Task: estimate the PBE+D3(BJ) result for magnesium antimonate (P-42₁m, No. 113) (remark: doubtful: it includes the strain energy of another functional's geometry).
Answer: energy difference ΔE with respect to the P42/mnm ordered configuration 125.9 meV atom⁻¹